Simulation summary

1. PdAu3Zn4 in P4/mmm: AM05 density of states within about 0.2 eV of the Fermi energy 0.278 states/eV per atom
2. TaNb<sub>2</sub>Mo<sub>5</sub> in I4/mmm, tetragonal, -1.5% (001) biaxial strain: MS0 density of states within about 0.2 eV of the Fermi energy 0.522 states/eV per atom, strain energy per atom 11.29 meV atom⁻¹, average in-plane stress (σ<sub>xx</sub> + σ<sub>yy</sub>)/2 (tensile > 0) -7.322 GPa